DFT results

Mo1 N1 Ti1 [I$\bar{4}$m2] | vdW-DF-cx | electronic DOS in a window of about ±0.2 eV centered on the Fermi energy: 0.550 states/eV per atom
In1 Na2 [I4/mcm] | PBEsol+D3(BJ) (remark: doubtful) | electronic DOS in a window of about ±0.2 eV centered on the Fermi energy: 0.378 states/eV per atom
C1 Hf1 O1 Zr1 [P4/mmm] | DFT (PBEsol) | electronic DOS in a window of about ±0.2 eV centered on the Fermi energy: 0.350 states/eV per atom | average Fermi velocity: 7.675 10⁵ m/s | VRH shear modulus G: 133.8 GPa | VRH Young's modulus: 339.0 GPa | elastic tensor component C$_{11}$: 393.2 GPa | elastic tensor component C$_{12}$: 232.6 GPa
HfZrCAs [P3m1] | DFT (PBEsol) | electronic DOS in a window of about ±0.2 eV centered on the Fermi energy: 0.655 states/eV per atom | average Fermi velocity: 3.042 10⁵ m/s | VRH shear modulus G: 48.32 GPa | VRH Young's modulus: 132.3 GPa | elastic tensor component C$_{11}$: 251.0 GPa | elastic tensor component C$_{12}$: 110.6 GPa